Au2SiO3 [Cmcm]; r²SCAN; density: 8.61 g/cm³; energy above competing phases: 268 meV/atom; cohesive energy: 4.62 eV/atom
CaScIn [P63/mmc]; r²SCAN; density: 4.16 g/cm³; energy above competing phases: 55 meV/atom; cohesive energy: 3.25 eV/atom; states at Fermi level: 0.16 per eV per atom
GaAsO4 [C2221, no. 20]; r²SCAN; density: 3.90 g/cm³; energy above competing phases: 13 meV/atom; cohesive energy: 4.48 eV/atom [measured: GaAsO4 (hexagonal, P3121): density = 4.2 g/cm³]
ThAsSe [P4/nmm, no. 129]; GGA-PBEsol; density: 9.13 g/cm³; energy above competing phases: -17 meV/atom; states at Fermi level: 0.43 per eV per atom
Nb5S4 [I4/m]; r²SCAN; density: 6.32 g/cm³; energy above competing phases: 13 meV/atom; cohesive energy: 5.88 eV/atom; states at Fermi level: 0.54 per eV per atom
NaSrAs [P-62m, no. 189]; r²SCAN; density: 3.80 g/cm³; energy above competing phases: -74 meV/atom; cohesive energy: 2.98 eV/atom
CsLaZnTe3 [Cmcm, no. 63]; r2SCAN+rVV10; density: 5.22 g/cm³; energy above competing phases: -3 meV/atom; cohesive energy: 3.72 eV/atom [measured: density = 5.248 g/cm³ (orthorhombic, 153 K, calculated from X-ray cell)]
Nd4Pd3Ga [Pmm2, no. 25]; r²SCAN; density: 8.09 g/cm³; energy above competing phases: 23 meV/atom; states at Fermi level: 0.64 per eV per atom
La2Rh [R-3m, no. 166]; r²SCAN; density: 6.54 g/cm³; energy above competing phases: 15 meV/atom; cohesive energy: 5.03 eV/atom; states at Fermi level: 0.91 per eV per atom
Ag2InAlO4 [P-3m1]; r²SCAN; density: 6.82 g/cm³; energy above competing phases: 95 meV/atom
Zr4C3O [Cmmm]; r²SCAN; density: 6.75 g/cm³; energy above competing phases: 4 meV/atom; states at Fermi level: 0.22 per eV per atom
Mg3FeO4 [C2/m, no. 12]; r2SCAN+U; density: 4.19 g/cm³; energy above competing phases: 13 meV/atom
Zr2TiSi2 [P4/mbm]; r²SCAN; density: 5.35 g/cm³; energy above competing phases: 21 meV/atom; cohesive energy: 5.98 eV/atom; states at Fermi level: 0.39 per eV per atom
Pd2Se3 [Pbcn, no. 60]; r2SCAN+rVV10; density: 7.66 g/cm³; energy above competing phases: 46 meV/atom; cohesive energy: 3.70 eV/atom; states at Fermi level: 0.48 per eV per atom
Cs2CuO2 [I4/mmm, no. 139]; rev-vdW-DF2; density: 4.68 g/cm³; energy above competing phases: 16 meV/atom; states at Fermi level: 0.75 per eV per atom
InTi3Se6 [P-3m1]; r2SCAN+rVV10; density: 5.43 g/cm³; energy above competing phases: 41 meV/atom; cohesive energy: 4.54 eV/atom; states at Fermi level: 0.37 per eV per atom